First-principles data

alpha-quartz SiO2, complex of oxygen-site carbon and the copper interstitial, charge +1, spin 1, about C1 symmetry, nucleus: O with 2 Si at 1.60 to 1.62 Å, 2.84 Å from the atom with the most spin by r2SCAN on HSE06 geometries (remark: the ground state is unsure; in a test radical the isotropic part was over 25% off the all-electron value) → isotropic ¹⁷O HFCC -3.90 MHz, A_dip(¹⁷O) (A∥ = A_iso + 2A_dip) -2.58 MHz